DFT results

Crystal, Space group, System, Functional, Calculated band gap Eg [eV]
C2H6Br5SeTa, Cmc2_1, at 1 GPa, RS-DDH, 3.54
La2Cu2AlInGa4, Pmm2, +0.75% biaxial strain in the (100) plane, HSE06, 0.00
Sc2GeTe, P3m1, "P3m1 configuration, 25% heteroatomic pairs", HSE06, 0.00
Li3In, I4/mmm, at the lattice parameters of Pd3In, HSE06, 0.00
Sc2NiPd, P4/mmm, -, LDA, 0.00
ZnCu2O3, Cmmm, -, PBEsol+DMFT, 0.47
YGa2AlN4, I-4, -, DD-RSH-CAM, 3.53
CoSn8, P-62m, -, PBEsol, 0.00